{"formula": "Ga2Ni3Sn", "sg": "P-6m2", "xc": "r2SCAN", "net moment [μB per atom]": 0.00}